gaseous SiF3(SMe), name: trifluoro(methanethiolato)silane; binary-encounter-Bethe (BEB) theory on G0W0 levels//ωB97X-D3(BJ) (remark: not checked against measurements); Maxwellian-averaged ionization rate coefficient at an electron temperature of 2 eV 1.6e-16 m³/s; Maxwellian-averaged ionization rate coefficient at an electron temperature of 3 eV 1.5e-15 m³/s; Maxwellian-averaged ionization rate coefficient at an electron temperature of 5 eV 1.1e-14 m³/s; Maxwellian-averaged ionization rate coefficient at an electron temperature of 10 eV 6.6e-14 m³/s